DFT-r2SCAN gives lisiguangite (BiCuPtS₃) an enthalpy of formation of -0.47 eV atom⁻¹. DFT-r2SCAN predicts that orthorhombic InS (Pnnm) has a TD-DFT optical penetration depth δp at λ = 30.4 nm of 34.3 nm, a TD-DFT optical penetration depth δp at λ = 58.4 nm of 17.8 nm, a TD-DFT reflectivity R at λ = 30.4 nm of 0.17 % and a TD-DFT reflectivity R at λ = 58.4 nm of 4.2 %. DFT-r2SCAN predicts that cubic Al7 Mg1 (Fm3̄m, no. 225) has a bulk modulus B0 of 84 GPa. r2SCAN, harmonic gives Nd2Pt8Si (Amm2) a highest phonon frequency calculated with r2SCAN of 470 1/cm, a lowest r2SCAN vibrational frequency among modes that double the unit cell (negative for an imaginary mode) of 25 1/cm, a high-to-low edge ratio of the lowest-lying vibrational band gap at the r2SCAN level (1 if no gap opens) of 1.19, an RMS displacement of Pt along one axis at 0 K (r2SCAN) of 0.03029 Å, a mean force constant of Pt (r2SCAN) of 195 N/m and an RMS displacement of Pt along one axis at 298 K (r2SCAN) of 0.074 Å.